Simulation summary

| crystal | symmetry | system | functional | remark | result |
|---|---|---|---|---|---|
| wurtzite AlN with Si replacing Al at the 180° domain wall on (11-20) | - | armchair inversion domain boundary, charge state +1, one defect per 107 Å² of wall area | r2SCAN+rVV10 | - | distance from Si to its nearest bonded neighbor at the lowest-energy domain-wall site 1.76 Å; Bader charge on Si at the lowest-energy domain-wall site 3.16 e; shortest bond length of Si in the energetically favored domain 1.77 Å; net atomic charge of Si from Bader analysis, preferred domain 3.15 e |
| gaseous Zr(NMe2)(OH) | - | name: (dimethylamido)(hydroxo)zirconium | r2SCAN-D4//ωB97X-D3(BJ) | not checked against measurements; a ground state's spin is unsure | first vertical ionization energy 5.83 eV; IE_ad 5.55 eV; EA_v 0.27 eV; EA_adiab 0.40 eV |
| TiN (100), bare | - | reaction NMe3 → C3H8N* + H* (by C-H scission, with the H going to the surface's N; NMe3 = trimethylamine), A = 1.16 nm², P = 10 Pa | transition-state theory on optB88-vdW//r2SCAN+rVV10 | r2SCAN+rVV10 missed its lab check on sticking probabilities; with estimated vibrations | log10 k_fwd (k_fwd in s⁻¹, adsorbed reactant) at 250 °C -0.7 |
| gas-phase reaction InMe2(dmp) → InMe2 + dmp | - | dmp: 3-dimethylaminopropyl | a collision-limit estimate on r2SCAN-D4//PBE0-D3(BJ) | not checked against measurements | log10 of an upper bound on the high-pressure rate constant in s⁻¹ at 200 °C -10.6; log10 of an upper bound on the high-pressure rate constant in s⁻¹ at 300 °C -5.1; log10 of an upper bound on the high-pressure rate constant in s⁻¹ at 400 °C -1.2 |
| 4-atom Au cluster on the bare, p(2×2)-reconstructed Ge(100) surface with buckled dimers | - | most favorable stacked or standing-up configuration | r2SCAN+rVV10 | - | shortest intracluster Au–Au distance 2.62 Å; shortest interatomic distance to Ge in the surface 2.38 Å; sum of the Bader charges of the cluster atoms -0.82 e; μ_spin(cluster), Hirshfeld 0.0 Bohr magnetons; E_adh, frozen free-cluster reference (positive = bound) 7.23 eV |
| diamond (carbon) | - | Cu_C, energetically preferred configuration in each charge state | DD-r2SCAN | - | lowest principal value of the defect elastic dipole, q = -2, Fermi energy at the valence-band maximum (expansion positive) 19.9 eV; intermediate principal value of the force dipole tensor (elastic dipole, positive for dilation of the crystal) in the -2 charge state, EF at the valence band top 32.8 eV; largest elastic dipole eigenvalue at charge -2, Fermi energy at the valence-band maximum (positive if the lattice expands) 32.8 eV |
| wurtzite-structure GaN with 8.33% of its cation sites occupied by Sc | - | (0001) film, εxx = εyy = -2%, single SQS cell (Ga44Sc4N48) | r²SCAN | the same calculation in r2SCAN+rVV10 missed its lab check | high-frequency dielectric constant perpendicular to the c axis 5.36; electronic dielectric constant along [0001] 5.65 |
| CuAl2 (copper dialuminide) | I4/mcm | interstitial O diffusion | r2SCAN+rVV10 on rescaled r2SCAN geometries | not checked against measurements | migration energy for three-dimensional diffusion excluding zero-point energy 2.09 eV; energy barrier to diffusion in 3D with zero-point vibrational energy from r2SCAN 2.07 eV |